[PET-OMat-S (machine-learned potential)] PdTe2 [Pnnm], on the lattice of NiTe2 (remark: without LO-TO splitting): maximum zone-center phonon frequency (no LO-TO splitting) = 213 cm^-1
[r2SCAN+rVV10] Cs3LaSc2S6 [No. 8] (remark: doubtful): average electron effective mass = 0.70 m_0
[rSCAN] ordered W0.5Mo0.5Pt [No. 25]: DOS within ~0.2 eV of EF = 0.651 states/eV per atom, ⟨vF⟩ = 4.001 10⁵ m/s
[DFT-LDA] NaCaP [No. 216]: bulk modulus B = 43 GPa
[BEEF-vdW] Rb2AuBr [No. 123]: hole effective mass (harmonic mean over directions) = 0.528 m_0, VRH shear modulus G = 7.42 GPa, Young's modulus (Voigt–Reuss–Hill average) = 18.56 GPa, elastic constant C11 = 26.37 GPa, elastic constant C12 = 5.12 GPa
[r2SCAN+SOC] CdY3C [No. 221]: calculated band-gap energy = 0.0 eV
[r2SCAN+SOC] K3InBr4 [No. 139], +1.2% biaxial strain in the (001) plane: calculated band-gap energy = 2.7 eV
[WC] TiMoSi4 [No. 123]: calculated band-gap energy = 0.0 eV
[DFT (PBEsol)] Sr2AlO4 [No. 139]: softest optical mode frequency at q = 0 (negative if unstable) = 123.3 cm^-1
[TM] AuSnBi [No. 216] (remark: doubtful): DOS within ~0.2 eV of EF = 0.368 states/eV per atom
[HSE06 hybrid DFT] GaAlS2Se [No. 8]: calculated smallest valence-to-conduction band gap at the same k-point = 3.084 eV, hole effective mass (harmonic mean over directions) = 0.997 m_0, VRH shear modulus G = 21.89 GPa, Young's modulus (Voigt–Reuss–Hill average) = 53.23 GPa, VRH Poisson's ratio = 0.216, speed of sound (longitudinal, polycrystalline) = 4.213 km/s
[r2SCAN meta-GGA] ordered MoSb0.5P0.5 [No. 31]: formation enthalpy = -0.2 eV atom⁻¹